DFT results

| Compound | Symmetry | Method | Volume per atom [Å^3/atom] |
|---|---|---|---|
| Ti7In2B12 (titanium indium boride) | No. 187 | DFT-r2SCAN | 10.3 |
| Re2GaAlSi2 | P4mm | DFT-r2SCAN | 13.5 |